{"compound": "cubic indium aluminum arsenide InAl₃As₄", "space_group": "P-43m", "system": "Al self-interstitial", "method": "r2SCAN with HSE06 band edges", "remark": "further charges may be stable", "transition level above valence band (+3/+2) [eV]": 0.95, "transition level below conduction band (+3/+2) [eV]": 1.23, "transition level above valence band (+2/+1) [eV]": 1.09, "transition level below conduction band (+2/+1) [eV]": 1.09, "transition level above valence band (+1/0) [eV]": 2.09, "transition level below conduction band (+1/0) [eV]": 0.09}